First-principles data

LAK on r2SCAN geometries run on amorphous InGaZnO4 of low density (4.75 g/cm³), In atom (bonded to 4 O; to 5 O without the defect; 2.32 Å from the defect) at an O vacancy (charge +2; the missing O was bonded to 2 In and 1 Ga; nearest metals In at 2.1 Å, In at 2.3 Å, Ga at 2.7 Å, Ga at 3.3 Å and Ga at 3.9 Å) (remark: such values missed their lab check, which had only other elements; a learned potential made the glass) finished: indium-115 quadrupolar coupling C_Q = -300 MHz